Simulation summary

Task: estimate the r²SCAN+D3(BJ) result for orthorhombic InNbO$_{4}$ (Pnc2) (+1.2% biaxial strain in the (001) plane).
Answer: static dielectric constant 20

Q: What does r²SCAN give for monoclinic Ba$_{3}$Sr$_{3}$As$_{2}$PBr$_{3}$ (Cm) (+3.6% biaxial strain in the (010) plane)?
A: The static dielectric constant is 14.

Q: What does PBEsol give for Sr2SiSe5 (Cm) (remark: doubtful)?
A: The static dielectric constant is 19.

Task: estimate the PBEsol result for rhombohedral Ga$_{4}$Al$_{3}$As$_{7}$ (R3m) (remark: doubtful).
Answer: static dielectric constant 14

Q: What does PBEsol give for orthorhombic Mg$_{2}$PdO$_{4}$ (Cmmm)?
A: The static dielectric constant is 9.

Task: estimate the PBEsol result for monoclinic InGa$_{2}$Al$_{2}$As$_{5}$ (Cm) (remark: doubtful).
Answer: static dielectric constant 14

Q: What does PBEsol give for monoclinic Sr$_{4}$O$_{3}$F$_{2}$ (C2/m)?
A: The static dielectric constant is 11.

Task: estimate the r²SCAN+D4 result for rhombohedral Cs$_{3}$K$_{2}$LiSb$_{2}$ (R$\bar{3}$m).
Answer: static dielectric constant 13

Task: estimate the r²SCAN result for monoclinic Cs$_{2}$SrPb$_{2}$Se$_{4}$ (C2/m) (-0.5% biaxial strain in the (001) plane).
Answer: static dielectric constant 11

Task: estimate the N12 result for monoclinic InAl$_{2}$AsPSb (C2) (remark: doubtful).
Answer: static dielectric constant 13

Q: What does r²SCAN+D3(BJ)-ATM give for tetragonal Rb$_{2}$CdF$_{4}$ (I4/mmm)?
A: The static dielectric constant is 10.

Task: estimate the r²SCAN result for monoclinic Ba$_{4}$Se$_{2}$BrCl$_{3}$ (Cm) (on the lattice of Sr4Se2BrCl3).
Answer: static dielectric constant 8